First-principles data

Task: estimate the ωB97M-V/C-PCM//B3LYP-D4 result for the cleavage of the Ge–H bond in the SiGe cluster model GeH(SiH3)2-H by aqueous F⁻ (3 further explicit waters, etchant at 1 mol/L, direct path with no adduct) (remark: this method missed its lab check; the change with temperature is unreliable; ωB97M-V's barriers for Ge and SiGe are far above those from measured etch rates).
Answer: log10 of the Eyring rate per bond in s⁻¹ (80 °C, 1 mol/L of etchant) -15.6

Q: What does r²SCAN-D4/SMD//B3LYP-D4 give for HF-induced rupture of the Zn–O bond of Zn(OH)(H2O)2–OSn(OH)3 in aqueous medium (cluster representing an oxide of In, Ga, Zn or Sn, like IGZO or ITO) (3 further explicit waters, etchant at 1 mol/L, a path on which the metal first binds the new group) (remark: this method missed its lab check; the change with temperature is unreliable; the metal has fewer neighbors than in many solids, so may react far more easily than its film; the metal may hold too few waters; ωB97M-V's barriers on metals are below measured ones; forms with a further bridge, which can be much lower, were left out)?
A: The log10 of the Eyring rate per bond in s⁻¹ (80 °C, 1 mol/L of etchant) is 6.3.

Task: estimate the PBE0-D3(BJ)/SMD//B3LYP-D4 result for the Br2-induced oxidation in water of the Ga–Sb linkage in a GaCl2(H2O)–SbH2 cluster representing GaSb (3 further explicit waters, etchant at 1 mol/L, multistep oxidation) (remark: this method missed its lab check; the change with temperature is unreliable; rough, as its top isn't a saddle; B3LYP-D4 and ωB97M-V disagree, so the saddle may be misplaced; the metal has fewer neighbors than in many solids, so may react far more easily than its film; the metal may hold too few waters; ωB97M-V's barriers on metals are below measured ones).
Answer: log10 of the Eyring rate per bond in s⁻¹ (80 °C, 1 mol/L of etchant) 10.5

Q: What does PBE0-D3(BJ)/SMD//B3LYP-D4 give for the aqueous cleavage of the Si-O bond of Si(OH)3-OSi(OH)3 (a cluster model of SiO2) by HF with H3O⁺ (3 further explicit waters, etchant at 1 mol/L, its parts already together, associative path) (remark: this method missed its lab check; the change with temperature is unreliable)?
A: The log10 of the Eyring rate per bond in s⁻¹ (80 °C, 1 mol/L of preassociated etchant) is 2.4.

Task: estimate the PBE0-D3(BJ)/SMD//B3LYP-D4 result for the aqueous cleavage of the Si-O bond of Si(OH)3-OSn(OH)3 (a cluster model of a silicate of Sn) by F⁻ (3 further explicit waters, etchant at 1 mol/L, associative path) (remark: this method missed its lab check; the change with temperature is unreliable; the metal has fewer neighbors than in many solids, so may react far more easily than its film; the metal may hold too few waters; forms with a further bridge, which can be much lower, were left out).
Answer: log10 of the Eyring rate per bond in s⁻¹ (80 °C, 1 mol/L of etchant) 3.6

Q: What does PBE0-D3(BJ)/SMD//B3LYP-D4 give for the aqueous-phase attack of the HF2⁻ ion that cleaves the Si–N bond of Si(NH2)2F-NHSiH3 (a cluster representing silicon nitride) (2 further explicit waters, etchant at 1 mol/L, associative path) (remark: this method missed its lab check; the change with temperature is unreliable; probably overstates the barrier, as another protonated group would leave first; ωB97M-V's Si-N barriers are far below those from measured etch rates)?
A: The log10 of the Eyring rate per bond in s⁻¹ (80 °C, 1 mol/L of etchant) is 3.4.

Task: estimate the ωB97M-V/C-PCM//B3LYP-D4 result for H3PO4-mediated hydrolytic cleavage of the Si–Si bond of the silicon model cluster Si(SiH3)(OH)2-SiH3 in water (3 further explicit waters, etchant at 1 mol/L, direct path with no adduct) (remark: this method missed its lab check; the change with temperature is unreliable).
Answer: log10 of the Eyring rate per bond in s⁻¹ (80 °C, 1 mol/L of etchant) -3.7 and log10 of the Eyring rate per bond in s⁻¹ (160 °C, 1 mol/L of etchant) -2.6

Task: estimate the ωB97M-V/C-PCM//B3LYP-D4 result for the aqueous cleavage of the Si-O bond of Si(OSiH3)2F-OSiH3 (a cluster model of SiO2) by water (helped by H2SO4) (3 further explicit waters, etchant at 1 mol/L, its parts already together, associative path) (remark: this method missed its lab check; the change with temperature is unreliable).
Answer: log10 of the Eyring rate per bond in s⁻¹ (80 °C, 1 mol/L of preassociated etchant) -0.9 and log10 of the Eyring rate per bond in s⁻¹ (160 °C, 1 mol/L of preassociated etchant) -0.3

Q: What does PBE0-D3(BJ)/SMD//B3LYP-D4 give for the aqueous cleavage of the Sn-O bond of Sn(OH)3-OZn(OH)(H2O)2 (a cluster model of an oxide of In, Ga, Zn or Sn, such as IGZO or ITO) by HF (3 further explicit waters, etchant at 1 mol/L, a path on which the metal first binds the new group) (remark: this method missed its lab check; the change with temperature is unreliable; the metal has fewer neighbors than in many solids, so may react far more easily than its film; the metal may hold too few waters; ωB97M-V's barriers on metals are below measured ones; forms with a further bridge, which can be much lower, were left out)?
A: The log10 of the Eyring rate per bond in s⁻¹ (80 °C, 1 mol/L of etchant) is 5.4.

Q: What does ωB97M-V/C-PCM//B3LYP-D4 give for Si-Si bond cleavage in SiH2(OH)-SiH2SiH3 (a cluster model of silicon) by OH⁻ in aqueous solution (3 further explicit waters, etchant at 1 mol/L, associative path) (remark: this method missed its lab check; the change with temperature is unreliable)?
A: The log10 of the Eyring rate per bond in s⁻¹ (80 °C, 1 mol/L of etchant) is 5.8.

Task: estimate the r²SCAN-D4/SMD//B3LYP-D4 result for Ta–O bond cleavage in TaO(OH)2-OTaO(OH)2 (a cluster model of Ta2O5) by HF in aqueous solution (3 further explicit waters, etchant at 1 mol/L, a path on which the metal first binds the new group) (remark: this method missed its lab check; the change with temperature is unreliable; the metal has fewer neighbors than in many solids, so may react far more easily than its film; the metal may hold too few waters; ωB97M-V's barriers on metals are below measured ones; forms with a further bridge, which can be much lower, were left out).
Answer: log10 of the Eyring rate per bond in s⁻¹ (80 °C, 1 mol/L of etchant) -0.9

Q: What does ωB97M-V/C-PCM//B3LYP-D4 give for Zr–N bond breaking by HF2⁻(aq) in the ZrF3-NHZr(OH)3 cluster model of an oxidized Zr nitride surface (3 further explicit waters, etchant at 1 mol/L, a path on which the metal first binds the new group) (remark: this method missed its lab check; the change with temperature is unreliable; another path, with a much lower barrier, may be taken instead; the metal has fewer neighbors than in many solids, so may react far more easily than its film; the metal may hold too few waters; ωB97M-V's barriers on metals are below measured ones; forms with a further bridge, which can be much lower, were left out)?
A: The log10 of the Eyring rate per bond in s⁻¹ (80 °C, 1 mol/L of etchant) is -1.2.

Task: estimate the PBE0-D3(BJ)/SMD//B3LYP-D4 result for the aqueous oxidation of the Si-Si bond of Si(OH)-Si across the dimer of a nine-atom cage cut from Si(100) and capped with H (a cluster model of silicon) by HO2⁻ (3 further explicit waters, etchant at 1 mol/L, multistep oxidation) (remark: this method missed its lab check; the change with temperature is unreliable).
Answer: log10 of the Eyring rate per bond in s⁻¹ (80 °C, 1 mol/L of etchant) 6.0

Task: estimate the r²SCAN-D4/SMD//B3LYP-D4 result for H2SO4-promoted Si–O hydrolysis in water of Si(CH3)3-OSiH3 (a cluster model of low-k organosilicate glass) (3 further explicit waters, etchant at 1 mol/L, its parts already together, associative path) (remark: this method missed its lab check; the change with temperature is unreliable).
Answer: log10 of the Eyring rate per bond in s⁻¹ (80 °C, 1 mol/L of preassociated etchant) -2.7 and log10 of the Eyring rate per bond in s⁻¹ (160 °C, 1 mol/L of preassociated etchant) -1.4

Q: What does r²SCAN-D4/SMD//B3LYP-D4 give for the Si–Si oxidation reaction between the HO2⁻ anion and the SiH(OH)2–SiH3 molecular cluster model of silicon in water (3 further explicit waters, etchant at 1 mol/L, multistep oxidation) (remark: this method missed its lab check; the change with temperature is unreliable)?
A: The log10 of the Eyring rate per bond in s⁻¹ (80 °C, 1 mol/L of etchant) is 8.4.

Task: estimate the ωB97M-V/C-PCM//B3LYP-D4 result for the aqueous cleavage of the B-O bond of [B(OH)2F-OSiH3]⁻ (a cluster model of borosilicate glass) by acid hydrolysis with H3O⁺ (3 further explicit waters, etchant at 1 mol/L, dissociative path) (remark: this method missed its lab check; the change with temperature is unreliable).
Answer: log10 of the Eyring rate per bond in s⁻¹ (80 °C, 1 mol/L of etchant) 8.4 and log10 of the Eyring rate per bond in s⁻¹ (160 °C, 1 mol/L of etchant) 9.3

Q: What does r²SCAN-D4/SMD//B3LYP-D4 give for the aqueous cleavage of the Si-O bond of Si(CH3)3-OSiH3 (a cluster model of a low-k organosilicate) by H2O2 (keeping its O-O bond) (3 further explicit waters, etchant at 1 mol/L, associative path) (remark: this method missed its lab check; the change with temperature is unreliable)?
A: The log10 of the Eyring rate per bond in s⁻¹ (80 °C, 1 mol/L of etchant) is -7.0.

Task: estimate the ωB97M-V/C-PCM//B3LYP-D4 result for the aqueous cleavage of the Si-Si bond of Si(GeH3)2(OH)-SiH3 (a cluster model of SiGe) by HF (3 further explicit waters, etchant at 1 mol/L, associative path) (remark: this method missed its lab check; the change with temperature is unreliable).
Answer: log10 of the Eyring rate per bond in s⁻¹ (80 °C, 1 mol/L of etchant) -4.7

Q: What does PBE0-D3(BJ)/SMD//B3LYP-D4 give for the aqueous cleavage of the Si-O bond of Si(OSiH3)F2-OSiH3 (a cluster model of SiO2) by HF (2 further explicit waters, etchant at 1 mol/L, associative path) (remark: this method missed its lab check; the change with temperature is unreliable; rough, as its top isn't a saddle)?
A: The log10 of the Eyring rate per bond in s⁻¹ (80 °C, 1 mol/L of etchant) is 4.3.

Task: estimate the DLPNO-CCSD(T)/CBS//B3LYP-D4 plus ωB97M-V/SMD solvation result for the neutral hydrolysis of the Ge–H bond of SiGe in aqueous media (cluster model: GeH(SiH3)2–H) (3 further explicit waters, in pure water, direct path with no adduct) (remark: this method missed its lab check; the change with temperature is unreliable; ωB97M-V's barriers for Ge and SiGe are far above those from measured etch rates).
Answer: log10 of the Eyring rate per bond in s⁻¹ (80 °C, in pure water) -19.6 and log10 of the Eyring rate per bond in s⁻¹ (160 °C, in pure water) -15.2

Task: estimate the r²SCAN-D4/SMD//B3LYP-D4 result for the aqueous cleavage of the Si-C bond of Si(OH)3-CH2CH2SiH3 (a cluster model of SiC or SiCO) by F⁻ (3 further explicit waters, etchant at 1 mol/L, associative path) (remark: this method missed its lab check; the change with temperature is unreliable).
Answer: log10 of the Eyring rate per bond in s⁻¹ (80 °C, 1 mol/L of etchant) -10.9

Task: estimate the LC-ωPBE-D3(BJ)/SMD//B3LYP-D4 result for Ge–Si bond cleavage in Ge(GeH3)(SiH3)(OH)-SiH3 (a cluster model of SiGe) by HF in aqueous solution (3 further explicit waters, etchant at 1 mol/L, direct path with no adduct) (remark: this method missed its lab check; the change with temperature is unreliable; ωB97M-V's barriers for Ge and SiGe are far above those from measured etch rates).
Answer: log10 of the Eyring rate per bond in s⁻¹ (80 °C, 1 mol/L of etchant) -13.0

Q: What does LC-ωPBE-D3(BJ)/SMD//B3LYP-D4 give for the reaction of the HF2⁻ anion with Si(OH)3–OSi(OH)3 (model compound for SiO2) that cleaves the Si–O linkage in water (6 further explicit waters, etchant at 1 mol/L, associative path) (remark: this method missed its lab check; the change with temperature is unreliable)?
A: The log10 of the Eyring rate per bond in s⁻¹ (80 °C, 1 mol/L of etchant) is 4.2.

Q: What does PBE0-D3(BJ)/SMD//B3LYP-D4 give for the aqueous cleavage of the Sn-O bond of Sn(OH)3-OSn(OH)3 (a cluster model of SnO2) by OH⁻ (3 further explicit waters, etchant at 1 mol/L, hydrolysis) (remark: this method missed its lab check; the change with temperature is unreliable; the metal has fewer neighbors than in many solids, so may react far more easily than its film; the metal may hold too few waters; ωB97M-V's barriers on metals are below measured ones; forms with a further bridge, which can be much lower, were left out)?
A: The log10 of the Eyring rate per bond in s⁻¹ (80 °C, 1 mol/L of etchant) is 6.9.